{"formula": "face-centered cubic aluminum", "xc": "MACE-MPA-0 (machine-learned potential)", "bulk modulus B_0 [GPa]": 82, "measured": "bulk modulus 75.2 GPa"}
{"formula": "Nb₃Ti₇Si₆", "sg": "P-62m, no. 189", "xc": "SevenNet-0 (machine-learned potential)", "formation energy [eV/atom]": -0.79}